formula, space group, functional, mixing energy relative to K2ScInO4 and Cs2ScInO4 in the P2/m structure [meV per atom]
InScKCsO4, No. 2, DFT-HSE06, 19.12
CsK3Sc2In2O8, C2/m, DFT-HSE06, 20.00